Computed values

Calculations on Cu2I4BrCl [Pm] with r2SCAN yield a cell parameter a of 4.074 angstrom, a lattice constant b of 12.13 angstrom, a unit cell dimension c of 5.262 angstrom, a crystallographic density Dx of 4.914 g/cm³, a mean nearest-neighbor separation of 2.470 angstrom and a cell angle beta (conventional cell) of 103.0 deg. Calculations on Mg4SrO5 [C2/m] (+1.5% biaxial strain in the (001) plane) with r2SCAN yield a cell parameter a of 10.27 angstrom, a lattice constant b of 3.102 angstrom, a unit cell dimension c of 7.989 angstrom, a crystallographic density Dx of 3.873 g/cm³, a mean nearest-neighbor separation of 2.101 angstrom and a shortest center-to-vertex distance in the Sr coordination polyhedron of 2.432 angstrom.